[r²SCAN on HSE06 geometries] alpha-GaN, Rh interstitial (Rh_i), charge +2, spin 1/2, about Cs symmetry, nucleus: Ga with 4 N at 1.92 to 1.96 Å, 3.88 Å from the atom with the most spin (remark: the isotropic part lacks core polarization; in a test radical the isotropic part was over 25% off the all-electron value): ⁶⁹Ga isotropic hyperfine coupling = 37.9 MHz, axial hyperfine coupling constant b of ⁶⁹Ga (with A∥ = a + 2b) = 4.36 MHz